the gas-phase silylation Al(N(CH3)2)3 + Si2H6 → Al(N(CH3)2)2(SiH3) + SiH3N(CH3)2 was studied in PW6B95-D3(BJ)//ωB97X-D3(BJ) (remark: not checked against measurements), where its activation enthalpy at 298 K (from separated reactants, singlet path) equals 39.9 kJ/mol.
A surface In atom (bonded to 5 O; 1.5 Å below the adsorbate-free surface's top heavy atom) beside reacted Hf(NEtMe)4 (turned into C12H33HfN4 (with H from the slab, on O)) on hydroxylated bixbyite In2O3(111) surface with 3.4 bridging OH groups per nm² (at a coverage of 0.56/nm²) was studied in r2SCAN on r2SCAN+rVV10 geometries (remark: other products may be lower), where its Bader charge of In (ground state) equals 1.86 e.
Within DFT-HSE06, Y_Hf-Y_Hf in hafnon (HfSiO4) (charge 0, spin 1, about C2h symmetry, nucleus: Si with 4 O at 1.59 to 1.68 Å, 1.68 Å from the atom with the most spin, mean of 2 alike) (remark: the isotropic part lacks core polarization) is found to have a principal ²⁹Si hyperfine value (smallest in size) of 13.3 MHz, a principal ²⁹Si hyperfine value (middle in size) of 14.6 MHz and a principal ²⁹Si hyperfine value (largest in size) of 15.6 MHz.
Within r2SCAN+rVV10, the band of the antisymmetric C-H stretch of CH3 bonded to three Mo (the higher in wavenumber of 2 such; one mode per cell) at the reacting site after the step NMe2* → NMe* + CH3* (earlier: NMe2 is adsorbed alone) on bare Mo(110) (1.1 nm² cell) (remark: such values missed their lab check in r2SCAN+rVV10; the product may have lower forms) is found to have a harmonic wavenumber of 2848 cm-1, an anharmonic wavenumber (Morse estimate) of 2694 cm-1 and a harmonic wavenumber with D in place of H of 2098 cm-1.
The H_i defect in rhombohedral perovskite AlLaO3 (N↑ − N↓ equivalent to 1 μB at q = 0 and 0 μB at q = -1) was studied in DD-r2SCAN (remark: one charge is never the lowest (negative U); such values missed their lab check), where its vertical emission energy if radiative (electron capture at charge 0) equals 0.39 eV, its vertical photoionization energy (electron release from charge -1) equals 3.93 eV, its vertical emission energy if radiative (hole capture at charge -1) equals 2.31 eV and its vertical photoionization energy (hole release from charge 0) equals 5.85 eV.
a 4-atom Au cluster on monolayer MoSe2 (lowest heaped or upright form) was studied in r2SCAN+rVV10, where its shortest Au-Au distance within the cluster equals 2.52 Å, its shortest distance to a surface Se atom equals 2.38 Å, its net Bader charge on the cluster equals -0.24 e, its net Hirshfeld spin moment on the cluster equals 0.0 μB and its adhesion energy against the free cluster frozen in this shape (positive if bound) equals 2.61 eV.
Within r2SCAN+rVV10 on r2SCAN geometries, one impact of a neutral 25 eV Ar atom on initially bare W(110) after adding 14.2 F per nm² (impinging along the normal, aimed 0.1 Å from the highest W, with the line 1.27 Å from an F atom 1.6 Å over the top and 1.48 Å from an F atom 1.6 Å over the top, surface at 0 K) (remark: not checked against measurements; one trajectory, not a mean) is found to have a lasting energy change (of the relaxed slab and whatever left it, at rest, over the untouched slab and the free projectile) of 10.05 eV.
cerium-doped TiO2 in the anatase (I41/amd) structure (Ce on 3.12% of Ti sites, 9.1×10²⁰ Ce atoms per cm³) (periodic dopants in charge state q = 0, undoped lattice parameters from r2SCAN) was studied in DFT-r2SCAN (remark: not checked against measurements), where its mean linear lattice strain if the cell were freed equals 0.548 %, its lattice strain along c if the cell were freed equals 0.958 %, its lattice strain perpendicular to c if the cell were freed equals 0.343 %, its linear lattice strain per dopant density equals 5.99 Å³ and its computed change in the band gap from the dopants' lattice strain alone equals 0.004 eV.
Nb_Zr-V_O in baddeleyite (ZrO2) (charge 0, spin 1/2, on the O site with 4 Zr at a mean 2.21 Å, about C1 symmetry, nucleus: Zr with 7 O at 2.05 to 2.27 Å, 3.57 Å from the atom with the most spin) was studied in PBEsol on HSE06 geometries (remark: not checked against measurements), where its quadrupole coupling eQVzz/h of ⁹¹Zr equals -22.1 MHz.
gaseous Mo(NCMe) (name: (acetonitrile)molybdenum) was studied in CCSD(T)//ωB97X-D3(BJ) (remark: not checked against measurements; a ground state's spin is unsure; the ion may have a lower form), where its adiabatic electron affinity equals 0.72 eV.
A Zn atom (bonded to 4 O; 2.62 Å from the defect) at interstitial H (charge -1; as a hydroxyl; nearest metals In at 2.6 Å, Zn at 2.6 Å, Zn at 2.6 Å, In at 2.7 Å and In at 2.8 Å) in a-In–Ga–Zn–O with cation ratio In:Ga:Zn = 2:1:2 was studied in DFT-r2SCAN (remark: such values missed their lab check; a learned potential made the glass; it may ionize in a larger cell; metals trap two of the electrons, and in HSE06 such forms are almost never as stable as charge +1), where its quadrupole coupling C_Q of ⁶⁷Zn equals 28.2 MHz and its field-gradient asymmetry η equals 0.74.
Within PBEsol ΔSCF on r2SCAN+rVV10 geometries, a surface Ru atom (bonded to H, O and 9 Ru; 1.1 Å below the adsorbate-free surface's top heavy atom; one of 2 alike) beside reacted SiH3(NEt2) (split into C4H11NSi (on O and Ru) and 2 × H (on Ru)) on Ru(0001)-(2×2) with 0.25 ML of O in hcp sites (at a coverage of 0.99/nm²) (remark: its lab check passed, but had no case like this; other products may be lower) is found to have a core-level Ru 3d5/2 binding energy (from the Fermi level, calibrated to one measured line) of 279.94 eV and a core-level Ru 3d5/2 binding-energy shift (relative to the substrate's own line) of -0.05 eV.
a free-standing fluorite (Fm-3m) CeO2(110) slab with 8 cation layers (adsorbate density 2 NH3/42 Å² on each face) was studied in one-shot HSE06 on r2SCAN+rVV10 orbitals and geometries (remark: not checked against measurements), where its surface energy (mean of both faces, relative to the crystal and free NH3 at 0 K) equals 0.71 J/m2, its energy relative to the bulk cubic (fluorite, Fm-3m) phase and free NH3 at 0 K equals 230.2 meV per cation and its energy change from the bare film (per NH3 taken up, negative if favorable) equals -0.590 eV.
N2H4 adsorbed on bare Pd(111) (coverage 0.95 per nm², intact) was studied in vdW-DF2 (remark: the same calculation in r2SCAN+rVV10 missed its lab check), where its adsorption energy (negative if bound) equals -0.93 eV.
Within PBEsol ΔSCF on r2SCAN+rVV10 geometries, a C atom (in C7H12HfN; bonded to H, 2 C and Hf; one of 5 alike) of the adsorbed product of the step O-Hf(C5H5)(NMe2)2* + H2 → O-HfH(C5H5)(NMe2)* + HNMe2 (earlier: HfCp(NMe2)3 binds at O-H and loses NMe2 as HNMe2) on α-cristobalite SiO2 (101) with silanol number αOH = 4.9 nm⁻² (single silanols) (at a coverage of 0.61/nm²) (remark: not checked against measurements; the product may have lower forms) is found to have a core-level C 1s binding-energy shift (relative to C bonded to H, 2 C and Hf in gaseous HfCp(NMe2)3) of 0.35 eV.
The surface step with line direction [011] on the (100) plane of Co in Fm-3m (no reconstruction, monolayer-high, from the (5 -1 1) vicinal surface with 6.1 Å wide terraces) was studied in r2SCAN+rVV10 on rescaled PBEsol geometries (remark: such dipoles came out smaller than the few measured ones), where its step dipole moment per period (positive if it lowers the work function) equals 0.007 D.
The band of the twist of CH2 bonded to C and N (mixed with the rock of CH3 bonded to C; 4 modes per cell) at the reacting site after the step Hf(NEtMe)4 → Hf(NEtMe)3* + NEtMe* on p(2×2) asymmetric-dimer phase of bare Ge(100) (simulation cell of 1.3 nm²) was studied in DFT-PBEsol (remark: not checked against measurements; another conformer than in r2SCAN+rVV10; the product may have lower forms), where its infrared intensity (per cell, field normal to the surface) equals 4.4 km/mol.
Within r2SCAN+rVV10, a top Zr atom (originally bonded to 6 F) carrying 2 NH3 on amorphous form of ZrF4 (cell area 1.39 nm²) (remark: one site of one small amorphous model) is found to have a Bader charge of the Zr atom of 2.84 e, a total Bader charge of the ligands of 0.27 e, an outward displacement of the Zr atom of -0.05 Å, a length of the Zr atom's shortest bond to the surface of 2.10 Å and a number of the Zr atom's remaining bonds to the surface of 5.
Within DFT-HSE06, Te_As-V_Ga in GaAs (charge 0, spin 1, about C3v symmetry, nucleus: As with 3 Ga at 2.44 to 2.46 Å, with the most spin, mean of 3 alike) (remark: the ground state is unsure; probably depends on the cell's size; the isotropic part lacks core polarization; in a test radical the isotropic part was over 25% off the all-electron value) is found to have an isotropic ⁷⁵As hyperfine coupling a of 183 MHz and an axial ⁷⁵As hyperfine coupling b (A∥ = a + 2b) of 59.4 MHz.
the transition state of the gas-phase reaction HfCp2Cl2 + cyclo[NHSiH2NHSiH2] → Hf(NHSiH2NHSiH2(cyclo[CHCHCHCHCH]))CpCl2 (singlet path; second reactant: a molecular model of a silazane ring of two Si; surface modeled: silicon nitride) was studied in ωB97X-D3(BJ) (remark: another of the model's groups binds in the highest saddle, which may lie too low), where its Hf-C Mayer bond order (breaking bond) equals 0.60, its Si-N Mayer bond order (breaking bond) equals 0.76 and its Hf-N Mayer bond order (forming bond) equals 0.57.
Within ωB97X-D3(BJ), the pre-reactive complex for the protonolysis reaction ScCl3 + CH3SH → Sc(CH3S)Cl2 + HCl in the gas phase (spin singlet) is found to have a Sc-Cl distance (bond that the reaction breaks) of 2.30 Å, a Sc-Cl Mayer bond order (bond that the reaction breaks) of 1.01, a H-S distance (bond that the reaction breaks) of 1.35 Å, a H-S Mayer bond order (bond that the reaction breaks) of 0.94, a Sc-S distance (bond that the reaction forms) of 2.61 Å and a Sc-S Mayer bond order (bond that the reaction forms) of 0.50.
Pb on C's site in Si2CN4 in Aea2 (with the pure elements as reservoirs) was studied in rev-vdW-DF2 with HSE06 band edges (remark: not converged with the cell's size; not checked against measurements), where its formation energy with Fermi level in mid gap equals 4.72 eV and its most stable charge with Fermi level in mid gap equals -1 e.
Zn on Ti's site in tetragonal SrTiO3 in I4/mcm (net spin 1 μB at charge -1 and 0 μB at charge -2) was studied in HISS + one-dimensional multiphonon theory with HSE06 coupling (remark: one charge is never the lowest (negative U); depends on the cell's size; may include a distortion of the host itself; such values missed their lab check badly, and real capture can be far faster), where its direct multiphonon capture cross-section at 300 K (electron capture at charge -1) equals 2.8e-24 cm².
The etch step (*C)3Si• + HCl(g) → (*C)3SiCl + H(g) (the dangling bond taking Cl from HCl) on (0001)-oriented 4H-SiC in which every outermost silicon atom carries one hydrogen atom (in-plane cell area of 0.98 nm²) was studied in HSE06-D3(BJ)//r2SCAN+rVV10 with a ωB97M-V cluster correction (remark: r2SCAN+rVV10 missed its lab check on barriers; on the hexagonally stacked one of this polytype's two terraces; semilocal DFT tends to lower or remove radicals' barriers), where its activation barrier (from the adsorbed state) equals 0.46 eV, its transition-state energy (relative to the separated reactants) equals 0.34 eV, its reverse barrier (from the adsorbed products) equals 0.85 eV and its overall barrier (largest rise from any state to a later one, desorption included) equals 0.46 eV.
heavily tin-doped BAs (F-43m, 1.1×10²¹ dopant atoms/cm³ on 3.12% of the boron sites) (neutral dopants on a regular lattice, r2SCAN cell of the dopant-free crystal, SOC off) was studied in LAK on r2SCAN geometries (remark: the same calculation in HSE06 missed its lab check), where its Fermi level above the valence band edge equals 1.851 eV, its optical effective mass of the electrons equals 0.392 m_e and its unscreened plasma energy equals 2.00 eV.
C on Si sites at the coincidence-matched bcc Ta(110)/B20 CoSi(001) interface (most stable site, one solute atom per 1.15 nm², matched at 6:15 surface cells, rotated by 1°, Ta strained by 2.7% and -3.2%) was studied in DFT-r2SCAN (remark: an idealized interface, with no sites tried inside the Ta; r2SCAN probably overstates its magnetism; a lower structure may exist; a lower, rearranged form isn't counted; may not be fully relaxed; the host has moments that may be an artifact; the interface was relaxed in a higher electronic state), where its shortest C-Co distance from the solute equals 1.83 Å, its shortest C-Ta distance from the solute equals 2.11 Å, its Bader charge of the C solute equals -1.18 e and its Voronoi volume of the C solute equals 9.3 Å³.
Within DFT-r2SCAN, Al_Ga-Si_Ga in GaN (charge +1, Cs symmetry, local vibrational mode: the 3rd highest of 9 found about its light atoms, mainly a stretch of N-Si) (remark: further local modes may be missing; may lie within the host's longitudinal optical band) is found to have an isotope shift of the harmonic wavenumber (³⁰Si in place of ²⁸Si at the defect's Si) of -5.6 cm-1 and an isotope shift of the harmonic wavenumber (¹⁵N in place of ¹⁴N at an N 1.78 Å from the defect's Si) of -10.4 cm-1.
Within optB88-vdW//rev-vdW-DF2, the reaction 11/3 Al(CH3CH(CH2)CH3)3(g) + 1/2 [NiCl2]2(g) → NiAl3(s) + 2/3 AlCl3(g) + 11 CH3C(CH2)CH3(g) + 11/2 H2(g) (remark: this method missed its lab check, putting depositions too far uphill) is found to have an electronic reaction energy of 3.51 eV, a reaction free energy with each gas at 1 bar (200 °C) of -6.98 eV, a reaction free energy with each gas at 1 bar (300 °C) of -8.83 eV and a reaction free energy with each gas at 1 bar (400 °C) of -10.69 eV.
a 5-atom Co cluster on hydroxylated monoclinic HfO2(-111), with 2.3 terminal OH and 2.3 bridging OH per nm² (without surface reaction) was studied in rev-vdW-DF2 (remark: the same calculation in r2SCAN+rVV10 missed its lab check), where its energy of the heaped or upright form less the flat-lying form equals -0.07 eV.
As on Ga's site with added H near the interface of Al2O3 on cation-terminated In0.5Ga0.5As(001) (bottom cation-terminated (001) In0.5Ga0.5As/Al2O3 interface #2, site 9.3 Å into In0.5Ga0.5As) was studied in DFT-r2SCAN (remark: one site in one model; the passivant doesn't stay bonded at the defect; not checked against measurements), where its binding energy (positive if bound) relative to a free H atom (charge +1 before and after) equals 2.13 eV, its binding energy (positive if bound) relative to a free H atom (Fermi level at the VBM of In0.5Ga0.5As) equals 2.13 eV, its binding energy (positive if bound) relative to a free H atom (Fermi level at mid-gap of In0.5Ga0.5As) equals 2.13 eV and its binding energy (positive if bound) relative to a free H atom (Fermi level at the CBM of In0.5Ga0.5As) equals 2.13 eV.
grain boundary diffusion of N along the Σ3(112)[1-10] symmetric tilt boundary of fcc Cu was studied in DFT-r2SCAN (remark: this method missed its lab check), where its activation energy including any defect formation (along [1-10]) equals 0.34 eV, its activation energy in the easiest direction minus the bulk's equals -0.74 eV and its activation energy in the easiest direction minus the bulk's, plus the segregation energy equals -1.12 eV.
Within DFT-r2SCAN, a Zn atom (bonded to 4 O at 1.87 to 2.09 Å) in a-In–Ga–Zn–O with cation ratio In:Ga:Zn = 1:1:2 (melt-quench model no. 7, without defects) (remark: such values missed their lab check; a learned potential made the glass) is found to have a quadrupole coupling C_Q of ⁶⁷Zn of -22.2 MHz and a field-gradient asymmetry η of 0.64.